9M-BaIrO3 was studied in time-dependent r2SCAN, where its main peak of electron energy loss by TDDFT equals 28.3 eV.

Ag2TeI4 in I4/m, No. 87 was studied in r2SCAN+rVV10, where its formation energy equals -0.18 eV/atom.